According to DFT-PBEsol, the Ag-Cu compound Ag5Cu4 (Fmm2, #42) has a DOS within ~0.2 eV of EF of 0.267 states/eV per atom, a GH of 38.03 GPa, a Hill-averaged Young's modulus of 104.3 GPa, a VRH Poisson's ratio of 0.371, a vL (polycrystal) of 4.263 km s⁻¹ and a S-wave velocity of the polycrystalline material of 1.932 km s⁻¹.
At the WC level, body-centered cubic V shows a DOS within ~0.2 eV of EF of 1.799 states/eV per atom and a Fermi-surface average of vF of 3.948 10⁵ m/s.
At the DFT (r2SCAN) level, La4HfAs5 (lanthanum hafnium arsenide) (I4, #79) shows a DOS within ~0.2 eV of EF of 0.234 states/eV per atom.
At the DFT (r2SCAN) level, the (110) surface of La-Sc-Pd compound LaScPd2 (P4/mmm, #123) (4.8 Å film) shows a DOS within ~0.2 eV of EF of 0.719 states/eV per atom.
At the r²SCAN+rVV10 level, the (010) surface of Y6SbTe3S2 (C2/m) (18.5 Å film) shows a DOS within ~0.2 eV of EF of 0.496 states/eV per atom.
At the r²SCAN+rVV10 level, the (100) surface of Cd2SSe (Pmmn, #59) (9.7 Å film) shows a DOS within ~0.2 eV of EF of 0.120 states/eV per atom.
At the DFT-PBEsol level, the (11-20) surface of Ti2FeCoSb2 (R3m) (8.2 Å film) shows a DOS within ~0.2 eV of EF of 0.709 states/eV per atom, a near-EF spin polarization of -26.24 % and a largest atomic spin magnetic moment of 1.587 μ_B.
According to optPBE-vdW, the (010) surface of Pu-Pt compound Pu2Pt (Pnma, #62) (8.2 Å film) has a DOS within ~0.2 eV of EF of 4.544 states/eV per atom, a near-EF spin polarization of 84.94 % and a largest atomic spin magnetic moment of 5.517 μ_B.